Crystal	Symmetry	Case	Functional	Remark	Result
tetragonal SnHf4GeSi2O16	P-4m2, tetragonal	-0.8% uniaxial strain along [001]	PBEsol	-	strain energy 0.818 meV per atom; tension-positive uniaxial stress -2.752 GPa
monoclinic ZnSiS3	Cc, monoclinic	+1.5% uniaxial strain along [001]	PBEsol	-	lattice parameter a 6.205 Å; cell parameter along the b axis 11.03 Å; cell length c 6.147 Å; crystal density 3.081 g/cc; average nearest-neighbor distance 2.139 Å; minimum first-shell distance around S 2.049 Å
trigonal NbTiZrN3	P3m1, trigonal	+3.6% shear strain between [11-20] and [0001]	PBEsol	-	average nearest-neighbor distance 2.138 Å; minimum first-shell distance around Ti 2.090 Å; longest center-to-vertex distance in the Ti coordination polyhedron 2.190 Å
rhombohedral ScSb2FeO6	R3m, rhombohedral	-	PBEsol	doubtful	CBM effective mass 2.93 mₑ
YVCoAu	Amm2	at 5 GPa	PBEsol	-	density of states N(E) averaged over approximately E_F ± 0.2 eV 0.692 states/eV per atom; average electron speed at the Fermi level 2.269 10⁵ m/s
monoclinic Mg4IBr7	Cm, monoclinic	-	PET-OMAD-S (machine-learned potential)	-	bulk modulus B_0 28 GPa
SnS2	-	ultrathin sheet, +0.8% uniaxial strain along a shortest lattice vector	PBEsol	-	strain energy 0.417 meV per atom; in-plane uniaxial stress (+ tensile, − compressive) 0.550 N/m
FePtNi	P3m1	+1% biaxial strain in the (0001) plane	optB86b-vdW	-	density of states N(E) averaged over approximately E_F ± 0.2 eV 0.927 states/eV per atom; average electron speed at the Fermi level 3.769 10⁵ m/s; near-E_F spin polarization -59.78 %; largest on-site spin moment 2.805 Bohr magnetons; strain energy 3.286 meV per atom; ⟨σ_∥⟩ (tension positive) 4.083 GPa